DFT results

According to r²SCAN, tetragonal Cu₂ScTi (space group P4/mmm, #123) has an electronic density of states near the Fermi level (within about 0.2 eV) of 0.874 states/eV per atom, a ⟨vF⟩ of 2.983 10⁵ m/s, a spin polarisation of the electronic states near the Fermi level of 25.70 % and a maximum atom-resolved spin moment of 0.538 μB.
According to r²SCAN, Zr2CoPtSi2 (space group C2/m) has a cell volume per atom of 15.5 Å3/atom.
According to r2SCAN+D3(BJ), triclinic C₈H₆N₂O₂Te₄ (space group P1̄, #2) (-1.5% (010) biaxial strain) has a maximum first-shell bond length around tellurium of 2.083 angstrom and an out-of-plane strain ε⊥ for the (010) orientation of 0.657 %.
At the HSE level, triclinic Ag₃Au₄CdIn (space group P1̄, #2) (P1̄ ordering, 67% unlike pairs) shows a calculated VBM–CBM gap of 0.00 eV.
At the r²SCAN level, monoclinic In₇Pt₄Rh₂Sn (space group Pm, #6) (-1.6% [100] uniaxial strain) shows an electronic density of states near the Fermi level (within about 0.4 eV) of 0.451 states/eV per atom, an energy relative to the unstrained structure of 0.562 meV atom⁻¹ and a uniaxial stress (tension positive) of -0.453 GPa.
At the GGA-PBEsol level, MgCd6ZnS8 (space group P-42m) (at 2 GPa) shows a calculated Eg (direct) of 1.452 eV.
According to PET-OMat-S (machine-learned potential), V4NO (space group I41md) has a bulk modulus of 118 GPa.
At the LDA level, Sr2Ti2P2OF2 (space group I4/mmm) (remark: doubtful: it includes the strain energy of another functional's geometry) shows an enthalpy of formation of -2.61 eV atom⁻¹.